DFT results

Calculations on the asymmetric 53° grain boundary (12 -10 -2 3)/(-4 -6 10 13) in hcp Ru with interstitial O (ML-potential energy ranking 1 of 161 (1 = lowest energy), solute loading 0.77 atoms per nm²) with RPBE (remark: not checked against measurements) yield a segregation energy relative to the most stable bulk Ru site (negative = bound) of -2.38 eV.